DFT results

According to mBJ, a neutral Sn vacancy in SnGe3Si2N8 (space group R-3m) (supercell of 56 atoms) has a total spin moment per cell of 4 μ_B and a maximum spin magnetic moment on a single atom of 0.465 μ_B. At the DFT-r2SCAN level, a Pt dopant on a vanadium site in Zn3V2O8 (zinc orthovanadate) (space group Cmce) (site fraction 1/4) shows a total spin moment per cell of 1 μ_B and a maximum spin magnetic moment on a single atom of 0.340 μ_B. According to DD-RSH-CAM, a neutral Sr vacancy (5-fold site) in Sr3In2As4 (space group C2/m) (27-atom cell) (remark: doubtful) has a total spin moment per cell of 0.250 μ_B and a maximum spin magnetic moment on a single atom of 0.114 μ_B. At the HISS level, an Ag dopant on a Cu site in Cu2Cr3SbS8 (space group R-3m) (site fraction 1/4) shows a total spin moment per cell of 17.92 μ_B and a maximum spin magnetic moment on a single atom of 2.914 μ_B. According to TM, a Ga dopant on a Mg site (site 3 of 3) in Mg4STe3 (space group Pmn2_1) (site fraction 1/16) has a total spin moment per cell of 0.992 μ_B and a maximum spin magnetic moment on a single atom of 0.242 μ_B. According to BEEF-vdW, a Li dopant on a W site in 2H-tungsten diselenide (site fraction 1/18) (remark: doubtful: the moment doesn't fit the electron count, so bands are partly filled on this k-mesh) has a total spin moment per cell of 2.001 μ_B and a maximum spin magnetic moment on a single atom of 0.158 μ_B. According to DFT-r2SCAN, a neutral Au vacancy in Ba2AuInO4 (space group P4/mmm) (supercell of 32 atoms) (remark: doubtful: the moment doesn't fit the electron count, so bands are partly filled on this k-mesh) has a total spin moment per cell of 0.778 μ_B and a maximum spin magnetic moment on a single atom of 0.165 μ_B. At the r²SCAN+D3(BJ)-ATM level, a Sn dopant on a Zn site in stannite-type Cu2ZnSiTe4 (site fraction 1/4) (remark: doubtful) shows a total spin moment per cell of 0.222 μ_B and a maximum spin magnetic moment on a single atom of 0.030 μ_B. At the rVV10 level, a Ge dopant on a Fe site in epsilon-iron monosilicide (space group P2_13) (site fraction 1/16) shows a total spin moment per cell of 1.998 μ_B and a maximum spin magnetic moment on a single atom of 0.421 μ_B. At the DD-RSH-CAM level, a neutral Bi vacancy (site 1 of 2) in SrBi2SnO6 (space group R3) (supercell of 30 atoms) (remark: doubtful) shows a total spin moment per cell of 1 μ_B. According to DFT-r2SCAN, a neutral Ga vacancy in AuGaSe2 (space group P4_2/m) (supercell of 32 atoms) has a total spin moment per cell of 1 μ_B and a maximum spin magnetic moment on a single atom of 0.182 μ_B. According to DFT-PBEsol, a neutral Pd vacancy in K2PdF3Cl (space group Amm2) (supercell of 28 atoms) has a total spin moment per cell of 0.000 μ_B and a maximum spin magnetic moment on a single atom of 0.496 μ_B. According to DFT-r2SCAN, Ge substituting for V in AlVO4 (space group F-43m) (1 in 4) has a total spin moment per cell of 1 μ_B and a maximum spin magnetic moment on a single atom of 0.146 μ_B. At the r²SCAN+D3(BJ)-ATM level, Sb substituting for Te in Li2MgGeTe4 (space group I-4) (1 in 16) shows a total spin moment per cell of 1 μ_B and a maximum spin magnetic moment on a single atom of 0.334 μ_B. According to mBEEF, a Mn dopant on a Cr site in Ti2CrIr (space group P4/mmm) (25% Mn substitution) (remark: doubtful) has a total spin moment per cell of 2.426 μ_B and a maximum spin magnetic moment on a single atom of 1.441 μ_B. According to DFT-PBEsol, a W dopant on a Ta site in monoclinic lanthanum tantalate (space group P2_1/c) (site fraction 1/4) (remark: doubtful) has a total spin moment per cell of 0.164 μ_B and a maximum spin magnetic moment on a single atom of 0.083 μ_B. According to DFT-PBEsol, a neutral O vacancy (3-fold site) in BaVS2O8 (space group R-3) (supercell of 36 atoms) has a total spin moment per cell of 9 μ_B and a maximum spin magnetic moment on a single atom of 2.329 μ_B. At the rev-vdW-DF2 level, an As dopant on a Te site in Hg3Te2Cl2 (space group I2_13) (site fraction 1/8) shows a total spin moment per cell of 0.998 μ_B and a maximum spin magnetic moment on a single atom of 0.222 μ_B. According to WC, a Sn dopant on a Ga site in a sheet of GaAlSe3 (site fraction 1/6) has a total spin moment per cell of 1 μ_B and a maximum spin magnetic moment on a single atom of 0.244 μ_B. According to r²SCAN+rVV10, Mg substituting for Sn in pyrite-type SnO2 (space group Pa-3) (1 in 16) has a total spin moment per cell of 2 μ_B and a maximum spin magnetic moment on a single atom of 0.218 μ_B. At the DFT-HSE06 level, a S dopant on a vanadium site (site 2 of 3) in Ba5V5O14 (space group P-3m1) (site fraction 1/5) shows a total spin moment per cell of 6 μ_B and a maximum spin magnetic moment on a single atom of 2.183 μ_B. According to DFT-r2SCAN, a Se dopant on a Ga site (site 1 of 2) in hexagonal gallium(III) sulfide (space group P6_1) (site fraction 1/12) has a total spin moment per cell of 1 μ_B and a maximum spin magnetic moment on a single atom of 0.228 μ_B. According to HSE12, a Si dopant on a N site in KNCO (space group R3m) (site fraction 1/16) has a total spin moment per cell of 1 μ_B and a maximum spin magnetic moment on a single atom of 0.179 μ_B. According to DFT-PBEsol, a Re dopant on a Sn site in Cd2SnO4 (cadmium stannate) (space group Pbam) (site fraction 1/4) (remark: doubtful: the moment doesn't fit the electron count, so bands are partly filled on this k-mesh) has a total spin moment per cell of 2.5 μ_B and a maximum spin magnetic moment on a single atom of 1.265 μ_B. At the DFT-PBEsol level, a Ge dopant on a Cr site in CrIr3 (space group Pm-3m) (site fraction 1/8) (remark: doubtful) shows a total spin moment per cell of 7.277 μ_B. At the r²SCAN+rVV10 level, an As dopant on a S site (site 1 of 5) in Sn3Pt2S10 (space group C2/m) (site fraction 1/30) shows a total spin moment per cell of 1 μ_B and a maximum spin magnetic moment on a single atom of 0.328 μ_B. At the PBEsol+U level, a N dopant on an O site (site 3 of 5) in α-nickel molybdate (space group C2/m) (6.25% N substitution) shows a total spin moment per cell of 7 μ_B and a maximum spin magnetic moment on a single atom of 1.683 μ_B. According to DFT (LDA), a Ba dopant on a Cs site in Cs2ZnS2 (space group Ibam) (site fraction 1/12) (remark: doubtful: the run may have ended in a false, metastable or unconverged electronic or spin state) has a total spin moment per cell of 0.001 μ_B and a maximum spin magnetic moment on a single atom of 0.000 μ_B. According to DFT-HSE06, Sr7TaO8 (space group I4/mmm) (far pair) (remark: doubtful: differences from other cells or methods may come from unequal k-meshes, smearings or other settings) has a total spin moment per cell of 2 μ_B and a maximum spin magnetic moment on a single atom of 0.755 μ_B. At the DFT-HSE06 level, a neutral Al vacancy (site 1 of 2) in Ga4Al3As7 (space group C2) (28-atom cell) (remark: doubtful) shows a total spin moment per cell of 0.000 μ_B and a maximum spin magnetic moment on a single atom of 0.000 μ_B. At the SCAN level, an Y dopant on a Pb site in litharge (lead(II) oxide) (site fraction 1/16) shows a total spin moment per cell of 0.912 μ_B and a maximum spin magnetic moment on a single atom of 0.155 μ_B. According to DFT-PBEsol, an In dopant on a Sn site (site 1 of 2) in TiSn2PtSe8 (space group P3m1) (site fraction 1/6) (remark: doubtful) has a total spin moment per cell of 0.000 μ_B and a maximum spin magnetic moment on a single atom of 0.000 μ_B.